First-principles data

When Ca2AgAu4Si3 in P-4m2, tetragonal is calculated with DFT (r2SCAN), the states at the Fermi level per eV per atom of its element (Ca 3d) is 0.29, the states at the Fermi level per eV per atom of its element (Ag 4d) is 0.062, the states at the Fermi level per eV per atom of its element (Au 5d) is 0.12 and the states at the Fermi level per eV per atom of its element (Si 3p) is 0.51. When Bi3SiO7 in P6_3, hexagonal is calculated with DFT (r2SCAN), the states at the Fermi level per eV per atom of its element (Bi 6s) is 0.18, the states at the Fermi level per eV per atom of its element (Bi 6p) is 0.064, the states at the Fermi level per eV per atom of its element (Si 3p) is 0.017 and the states at the Fermi level per eV per atom of its element (O 2p) is 0.28. We ran r2SCAN+rVV10 on BaSr2MgO in P4/mmm and found that its states at the Fermi level per eV per atom of its element (Ba 5d) is 0.88, its states at the Fermi level per eV per atom of its element (Sr 4d) is 0.65 and its states at the Fermi level per eV per atom of its element (O 2p) is 0.014. We ran DFT (r2SCAN) on antiperovskite Ce3AlN and found that its states at the Fermi level per eV per atom of its element (Ce 5d) is 0.42, its states at the Fermi level per eV per atom of its element (Ce 4f) is 1.41, its states at the Fermi level per eV per atom of its element (Al 3p) is 0.20 and its states at the Fermi level per eV per atom of its element (N 2p) is 0.011. When Li5RuO6 in C2/m, monoclinic is calculated with DFT (r2SCAN), the states at the Fermi level per eV per atom of its element (Ru 4d) is 1.41 and the states at the Fermi level per eV per atom of its element (O 2p) is 0.36. When Sr2PdGe in Amm2, orthorhombic is calculated with DFT (r2SCAN), the states at the Fermi level per eV per atom of its element (Sr 4d) is 0.44, the states at the Fermi level per eV per atom of its element (Pd 4d) is 0.22, the states at the Fermi level per eV per atom of its element (Ge 4s) is 0.008 and the states at the Fermi level per eV per atom of its element (Ge 4p) is 0.60. When CeRu2P2 in I4/mmm, tetragonal is calculated with DFT (r2SCAN), the states at the Fermi level per eV per atom of its element (Ce 5d) is 0.40, the states at the Fermi level per eV per atom of its element (Ce 4f) is 1.56, the states at the Fermi level per eV per atom of its element (Ru 4d) is 0.35 and the states at the Fermi level per eV per atom of its element (P 3p) is 0.12. We ran DFT (r2SCAN) on Ni3Al7 in Im-3m, cubic and found that its states at the Fermi level per eV per atom of its element (Ni 3d) is 0.22 and its states at the Fermi level per eV per atom of its element (Al 3p) is 0.18. When ErCuAl in P-62m is calculated with DFT (r2SCAN), the states at the Fermi level per eV per atom of its element (Er 5d) is 0.85, the states at the Fermi level per eV per atom of its element (Cu 3d) is 0.093 and the states at the Fermi level per eV per atom of its element (Al 3p) is 0.51. We ran r2SCAN+rVV10 on LaY3Se4 in P6_3/mmc, hexagonal and found that its states at the Fermi level per eV per atom of its element (La 5d) is 0.77, its states at the Fermi level per eV per atom of its element (La 4f) is 0.19, its states at the Fermi level per eV per atom of its element (Y 4d) is 0.79 and its states at the Fermi level per eV per atom of its element (Se 4p) is 0.073. When ScNiIrSi2 in I-4m2 is calculated with DFT (r2SCAN), the states at the Fermi level per eV per atom of its element (Sc 3d) is 0.74, the states at the Fermi level per eV per atom of its element (Ni 3d) is 0.41, the states at the Fermi level per eV per atom of its element (Ir 5d) is 0.44 and the states at the Fermi level per eV per atom of its element (Si 3p) is 0.22. When Hf2ZrB6 in P6/mmm is calculated with DFT (r2SCAN), the states at the Fermi level per eV per atom of its element (Hf 5d) is 0.17, the states at the Fermi level per eV per atom of its element (Zr 4d) is 0.19 and the states at the Fermi level per eV per atom of its element (B 2p) is 0.032.